crystal  space group  case  theory  max. long-lived d moment (PM state) [μB]  largest instantaneous d-electron local moment [μB]  quasiparticle mass enhancement
CaCoSb2  P4/nmm  at 2 GPa  PBEsol+DMFT  0.385  1.390  1.549
Sc4CoAg3  P4/mmm, #123  +3.6% uniaxial strain along [001], other dimensions held  PBEsol+DMFT  0.372  1.473  1.171
Sc3Zr3VBi2  P-62m, #189  -  PBEsol+DMFT  0.267  2.029  1.047
Nb2GaC  R-3m, #166  on the lattice of V2GaC  PBEsol+DMFT  0.000  1.683  1.066